Computed values

Task: estimate the r2SCAN result for a Zn atom (bonded to 4 O; 3.63 Å from the defect) at an O vacancy holding one H (charge +1; as H on metal; the missing O was bonded to 3 In and 1 Zn; nearest metals Zn at 2.0 Å, In at 2.1 Å, In at 2.2 Å, In at 2.7 Å and Zn at 2.8 Å) in a-InZnO (In:Zn = 1:3) (remark: not checked against measurements; a learned potential made the glass; without the cell's charged background, about 0.2 eV higher per unit of positive charge; with the core hole its sign may differ).
Answer: initial-state Zn 1s binding-energy shift (relative to its element's mean in the defect-free film) 0.05 eV and initial-state Zn 1s binding-energy shift (relative to the same atom without the defect) -0.09 eV

Task: estimate the r2SCAN result for a Zn atom (bonded to 3 O and 1 H; to 3 O without the defect; 1.75 Å from the defect) at interstitial H (charge -1; as H on metal; nearest metals Zn at 1.7 Å, Zn at 1.8 Å, Ga at 3.3 Å, In at 3.5 Å and In at 3.6 Å) in amorphous InGaZnO4 of low density (5.24 g/cm³) (remark: not checked against measurements; a learned potential made the glass; usually not the lowest form at this charge; includes a lasting rearrangement of the glass; without the cell's charged background, about 0.2 eV higher per unit of positive charge; with the core hole its sign may differ).
Answer: initial-state Zn 1s binding-energy shift (relative to its element's mean in the defect-free film) 0.21 eV and initial-state Zn 1s binding-energy shift (relative to the same atom without the defect) -0.01 eV

Task: estimate the r2SCAN result for a Zn atom (bonded to 5 O; 2.81 Å from the defect) at interstitial H (charge -1; as a hydroxyl; nearest metals In at 2.6 Å, In at 2.6 Å, Ga at 2.7 Å, Zn at 2.8 Å and In at 3.1 Å) in amorphous In-Ga-Zn-O (In:Ga:Zn = 3:1:2) (remark: not checked against measurements; a learned potential made the glass; it may ionize in a larger cell; metals trap two of the electrons, and in HSE06 such forms are almost never as stable as charge +1; without the cell's charged background, about 0.2 eV higher per unit of positive charge; with the core hole its sign may differ).
Answer: initial-state Zn 1s binding-energy shift (relative to its element's mean in the defect-free film) 0.11 eV and initial-state Zn 1s binding-energy shift (relative to the same atom without the defect) 0.33 eV

Task: estimate the r2SCAN result for a Zn atom (bonded to 4 O; 3.39 Å from the defect) at an O vacancy (charge 0; the missing O was bonded to 3 In and 1 Zn; nearest metals In at 2.0 Å, In at 2.4 Å, Zn at 2.6 Å, In at 2.8 Å and Zn at 3.4 Å) in a-InZnO (In:Zn = 1:1) (remark: not checked against measurements; a learned potential made the glass; with the core hole its sign may differ).
Answer: initial-state Zn 1s binding-energy shift (relative to its element's mean in the defect-free film) 0.65 eV and initial-state Zn 1s binding-energy shift (relative to the same atom without the defect) -0.20 eV